Computed values

gas-phase reaction CH3NC(CH3)NCO → CH3NCCH2 + NHCO; transition-state theory on ωB97M(2)//ωB97M-V with Lindemann falloff (remark: the same calculation in ωB97M-V missed its lab check on main-group rates); log₁₀ of the unimolecular rate constant k_uni (s⁻¹) at 300 °C in 100 Pa of N₂: -2.6
single Al atom adsorbed on the distorted bare (100) surface of cubic TaN; r2SCAN+rVV10 (remark: this method missed its lab check on metal adatoms; the slab's magnetism may be an artefact; a soft, vacancy-free slab, unlike the real crystal); adatom binding energy relative to the free atom (negative = bound): -3.381 eV
gaseous HfPh(OMe)3, name: trimethoxo(phenyl)hafnium; ωB97X-D3(BJ); net atomic charge of hafnium in the Hirshfeld scheme: 0.83 e; Hirshfeld charge on the phenyl ligand: -0.22 e; net charge of each methoxo ligand from Hirshfeld analysis: -0.20 e
a-HfO₂ with an OH site density of 6.7 sites/nm², reaction O-H* + Hf(NMe2)4 → O-Hf(NMe2)3* + HNMe2 (Hf(NMe2)4 = tetrakis(dimethylamido)hafnium) at a full inhibitor layer of methanethiol (bound by MeSH + OH* → CH3S* + H2O; 3.3 per nm²), A = 1.19 nm², P = 10 Pa; transition-state theory on ωB97M-V//r2SCAN+rVV10 (remark: not checked against measurements; from a constrained structure, not a true saddle; one patch of a glass that a learned potential made; with estimated vibrations); log10 of net reaction events per site per second at 150 °C, disregarding competing reactions: 4.1; log10 of net reaction events per site per second at 250 °C, disregarding competing reactions: 4.1; log10 of net reaction events per site per second at 350 °C, disregarding competing reactions: 4.0
F_O in low-density a-InGaZnO₄ (5.24 g/cm³), on a threefold O site with Ga (1.81, 1.85 Å) and Zn (2.01 Å) neighbors in the defect-free host, Fermi energy at the conduction band edge, with respect to ½F₂ and ½O₂; HSE (remark: a learned potential made the glass; not checked against measurements; one site in one model; may include the glass's own relaxation); energy required to form the defect in charge state +1: -0.24 eV
SiH₂F₂ on Si-terminated Mo₃Si(110); detailed balance with unit sticking on optB88-vdW//rev-vdW-DF2 (remark: the same calculation in rev-vdW-DF2 missed its lab check on binding energies); base-10 logarithm of the desorption rate constant in s⁻¹ at 200 °C: 3.4; base-10 logarithm of the desorption rate constant in s⁻¹ at 300 °C: 5.8; base-10 logarithm of the desorption rate constant in s⁻¹ at 400 °C: 7.4
gas-phase formation of Zn(C₂H₅)(CH₃) and Al(C₂H₅)(CH₃)₂ from Zn(C₂H₅)₂ and Al(CH₃)₃ via ligand exchange; r2SCAN-D4//ωB97X-D3(BJ) (remark: not checked against measurements); enthalpy of reaction at 298 K: -2.0 kJ/mol
cubic boron arsenide (F-43m, no. 216), Taᵢ defect, defect charge of +1; HSE (remark: from a small supercell, whose images affect the defect strongly); interatomic distance r between Ta and its 4th–6th closest As atoms: 2.63 Å; Ta–As stretching force constant for the 4th to 6th nearest As atoms: 8.7 eV/Å²
gaseous Ni(CO)3(thf), name: tricarbonyl(tetrahydrofuran)nickel; B2GP-PLYP-D3(BJ)//ωB97X-D3(BJ) (remark: not checked against measurements; the double hybrid and the other functionals disagree); vertical ionization potential: 9.35 eV; IE_ad: 8.72 eV
Ru(0001)-(2×2)-O (0.25 ML, hcp sites) after adsorption of 4.0 Cl/nm², cell area 1.01 nm²; r2SCAN+rVV10 (remark: a rebuilt layer, which a real surface needn't reach); average Bader charge on added Cl atoms coordinated to 3 Ru: -0.44 e; mean bonded Cl-Ru interatomic distance, added Cl attached to 3 Ru: 2.493 Å
silicon, V(Si) defect, charge -1, spin 1/2, about C2v symmetry, nucleus: Si with 4 Si at 2.36 to 2.40 Å, 2.4 Å from the atom with the most spin, mean of 2 alike; PBEsol on HSE06 geometries (remark: not the lowest state that a search found; the ground state is unsure); atomic spin population (Voronoi partitioning): 0.049 electrons
a-In-Ga-O (cation ratio In:Ga = 1:1), Ga atom (bonded to 4 O; 3.69 Å from the defect) at an O vacancy (charge 0; the missing O was bonded to 2 In and 1 Ga; nearest metals In at 1.6 Å, In at 1.8 Å, Ga at 2.2 Å, Ga at 3.6 Å and Ga at 3.7 Å); r²SCAN (remark: such values missed their lab check; a learned potential made the glass); nuclear quadrupole coupling constant C_Q of ⁷¹Ga: 22.3 MHz; quadrupolar asymmetry parameter ηQ: 0.33
reaction of Al(CH₃)₃ with H₂O₂ to form Al(CH₃)₂(OOH) and CH₄ in the gas phase; transition-state theory with Eckart tunneling on r2SCAN-D4//ωB97X-D3(BJ) (remark: the same calculation in ωB97M-V missed its lab check on rates; overstated, as the saddle lies below the reactants); log10(k∞/cm³ molecule⁻¹ s⁻¹) at 100 °C: -10.5; log10(k∞/cm³ molecule⁻¹ s⁻¹) at 200 °C: -11.1; log10(k∞/cm³ molecule⁻¹ s⁻¹) at 300 °C: -11.5; log10(k∞/cm³ molecule⁻¹ s⁻¹) at 400 °C: -11.7
the aqueous conversion of [Sn(OH)(H2O)3]⁺ (seesaw, singlet) to [Sn(OH)(H2O)4]⁺ (square pyramidal, singlet), balanced by liquid water; ωB97M-V/SMD//B3LYP-D4 with 12 explicit outer waters and a learned potential's vibrations (remark: not checked against measurements; unsure by about 10 kJ/mol); standard free energy change ΔG° at 25 °C: 5.0 kJ/mol
amorphous multicomponent oxide with In, Ga and Zn cations in a mole ratio of 1:3:2, H atom (neighbours Zn at 1.66 Å (which has 3 O), In at 2.07 Å (4 O); nearest O at 2.76 and 2.86 Å) at an O vacancy holding one H (charge +1; as H on metal; the missing O was bonded to 1 In, 1 Ga and 1 Zn; nearest metals Zn at 1.8 Å, In at 2.2 Å, Ga at 2.7 Å, Zn at 3.3 Å and Zn at 3.7 Å); HSE06 on r2SCAN geometries (remark: such values missed their lab check, which had only other elements; a learned potential made the glass); electric quadrupole coupling constant C_Q of the ²H nucleus: 0.057 MHz; quadrupolar asymmetry parameter ηQ: 0.27
gas-phase reaction BH2(NH2) → BH(NH2) + H; ωB97M(2)//PBE0-D3(BJ) (remark: not checked against measurements); bond strength as the dissociation enthalpy at T = 298 K: 445.2 kJ/mol